Calculated properties

hexagonal molybdenum diselenide (MoSe2) (P-6m2), carriers: electrons | a model fitted to full electron-phonon transport (PBEsol, on bands fitted to HSE06's, with spin-orbit coupling) | best power factor with electrons, as a mean over directions, by a model fitted to full matrix elements: 31 μW/(cm K²)
tetragonal Ag2InAlSe4 (I-4), carriers: electrons | a model fitted to full electron-phonon transport (PBEsol, on bands fitted to HSE06's) | best power factor with electrons, as a mean over directions, by a model fitted to full matrix elements: 7.5 μW/(cm K²)
CaBiSbO6 (P312), carriers: electrons | a model fitted to full electron-phonon transport (PBEsol, on bands fitted to HSE06's) | best power factor with electrons, as a mean over directions, by a model fitted to full matrix elements: 2.8 μW/(cm K²)
Zn2Ga3RhO8 (R-3m), carriers: electrons | a model fitted to full electron-phonon transport (PBEsol, on bands fitted to HSE06's) | best power factor with electrons, as a mean over directions, by a model fitted to full matrix elements: 4.4 μW/(cm K²)
delafossite AgScO2, carriers: electrons | a model fitted to full electron-phonon transport (PBEsol, on bands fitted to HSE06's) | best power factor with electrons, as a mean over directions, by a model fitted to full matrix elements: 6.4 μW/(cm K²)
rhombohedral CsRhTe2 (R-3m), carriers: electrons | a model fitted to full electron-phonon transport (PBEsol, on bands fitted to HSE06's, with spin-orbit coupling) | best power factor with electrons, as a mean over directions, by a model fitted to full matrix elements: 56 μW/(cm K²)
rhombohedral YInN2 (R-3m), carriers: electrons | a model fitted to full electron-phonon transport (PBEsol, on bands fitted to HSE06's) | best power factor with electrons, as a mean over directions, by a model fitted to full matrix elements: 9.9 μW/(cm K²)
TlScSe2 (R-3m), carriers: electrons | a model fitted to full electron-phonon transport (PBEsol, on bands fitted to HSE06's, with spin-orbit coupling) | best power factor with electrons, as a mean over directions, by a model fitted to full matrix elements: 7.9 μW/(cm K²)
tetragonal SrCaO2 (P4/mmm) | a model fitted to full electron-phonon transport (PBEsol, on bands fitted to HSE06's) | best power factor with electrons, as a mean over directions, by a model fitted to full matrix elements: 5.8 μW/(cm K²)
CdI2-type silicon disulfide (P-3m1), carriers: electrons | a model fitted to full electron-phonon transport (PBEsol, on bands fitted to HSE06's) (remark: not converged) | best power factor with electrons, as a mean over directions, by a model fitted to full matrix elements: 34 μW/(cm K²)
rhombohedral LiHoS2 (R-3m), carriers: electrons | a model fitted to full electron-phonon transport (PBEsol, on bands fitted to HSE06's) | best power factor with electrons, as a mean over directions, by a model fitted to full matrix elements: 12 μW/(cm K²)
rhombohedral SmBiO3 (R-3), carriers: electrons | a model fitted to full electron-phonon transport (PBEsol, on bands fitted to HSE06's) | best power factor with electrons, as a mean over directions, by a model fitted to full matrix elements: 3.2 μW/(cm K²)